DFT results

compound  symmetry  functional  remark  enthalpy of mixing ΔH_mix from the R3m end members Ru2IrCo2 and Ru2CuCo2 [meV atom⁻¹]
Ru6CuIr2Co6  Cm, monoclinic  DFT-r2SCAN  not the ground state; doubtful: it includes the strain energy of another functional's geometry  7.826